Formula & Symmetry & Method & Result \\
\hline
Hf3Au4Ge2 & P-62m & DFT (r2SCAN) & average Hf Bader charge 1.75 e; average Au Bader charge -0.91 e; average Ge Bader charge -0.81 e \\
GaMn5 & Cmmm, no. 65 & DFT (r2SCAN) & maximum spin moment within an atomic sphere 3.83 μ_B \\
InAgCsBr6 & C2, no. 5 & r²SCAN+rVV10 & spacing between the uppermost valence band and the next one of like spin 0.24 eV \\
Zn3Cu13 & P-6m2, no. 187 & DFT (r2SCAN) & closest Cu–Cu contact distance 2.53 Å; NN Cu–Zn separation 2.56 Å \\
Ag2HF3 & P-1 & DFT (r2SCAN) & me* at 8° from [10−1] 0.42 mₑ; me* at 19° from [111] 0.58 mₑ; electron effective mass at 11° from the normal to the ac plane 0.66 mₑ \\
RhWNb6 & Pm-3, no. 200 & DFT (r2SCAN) & absorption cross section per unit volume of a small sphere in water from 400 to 700 nm 10 μm²/μm³; absorption cross section per unit volume of a small sphere in water from 700 to 1350 nm 3.0 μm²/μm³ \\
Ti5Ga2N3 & R-3m, no. 166 & DFT (r2SCAN) & average Ga Bader charge -1.00 e; average Ti Bader charge 1.53 e; average N Bader charge -1.87 e \\
C13H10O5 & P-1, no. 2 & r²SCAN+rVV10 shifted to the HSE06 gap & index of refraction at 38° to the b-axis for a wavelength of 589 nm 1.59; n(589 nm) at 34° from c 1.81; refractive index at 589 nm for light polarized at 44° to a 1.96 \\